Calculated properties

According to r²SCAN+rVV10, a (001)-oriented surface of Ba2GeTe2S2 (P21/m) (outermost layer Ba, subsurface Te and 2 S, from the bulk band edges) has an E_vac − E_CBM of 2.5 eV. At the DFT-r2SCAN level, a (001)-oriented surface of AuSnIrS3 (gold tin iridium sulfide) (Cmcm) (outermost layer half a layer of AuSnS, subsurface S) shows a work function of 5.0 eV.